First-principles data

* the reaction RuO3* → RuO2* + O* on Al/Ru-terminated RuAl(110): RPBE//rev-vdW-DF2 (remark: the barrier may be far too high, as the top wasn't joined to the reactant; no saddle, as the path falls straight to the products) energy of the proposed path's top above the adsorbed reactant 0.61 eV, energy of the proposed path's top relative to the gas-phase reactant -3.29 eV
* amorphous oxide of In and Zn in the atomic ratio 1:3, Zn atom (bonded to 4 O; 2.76 Å from the defect) at an O vacancy holding one H (charge -1; as H on metal; the missing O was bonded to 1 In and 3 Zn; nearest metals Zn at 1.9 Å, Zn at 2.0 Å, Zn at 2.1 Å, In at 2.2 Å and Zn at 3.1 Å): r²SCAN (remark: such values missed their lab check; a learned potential made the glass; it may ionize in a larger cell; metals trap two of the electrons, and in HSE06 such forms are almost never as stable as charge +1) quadrupole coupling C_Q of ⁶⁷Zn -23.0 MHz, field-gradient asymmetry η 0.59
* α-aluminum oxide (R$\bar{3}$c), complex of Cl replacing O and Ga replacing Al, charge 0, spin 1/2, about C1 symmetry, nucleus: Al with 5 O at 1.78 to 2.00 Å and 1 Cl at 2.13 Å, 4.18 Å from the atom with the most spin: HSE (remark: this charge is never the stable one) quadrupole coupling eQVzz/h of ²⁷Al -4.69 MHz, field-gradient asymmetry η 0.81, net spin on the atom (in its Voronoi cell) 0.005 electrons, net s spin on the atom (in its PAW sphere) 0.001 electrons, net p spin on the atom (in its PAW sphere) 0.001 electrons, net d spin on the atom (in its PAW sphere) 0.001 electrons
* amorphous mixed oxide of indium, gallium and zinc in the atomic proportions 1:4:1, O atom (bonded to 3 Ga; 3.91 Å from the defect) at an O vacancy (charge +2; the missing O was bonded to 1 In and 2 Ga; nearest metals In at 1.8 Å, Ga at 2.2 Å, Ga at 2.5 Å, In at 3.2 Å and Ga at 3.5 Å): r²SCAN (remark: not checked against measurements; a learned potential made the glass; includes a lasting rearrangement of the glass; without the cell's charged background, about 0.2 eV higher per unit of positive charge; with the core hole its sign may differ) initial-state O 1s binding-energy shift (relative to its element's mean in the defect-free film) -0.12 eV, initial-state O 1s binding-energy shift (relative to the same atom without the defect) 0.27 eV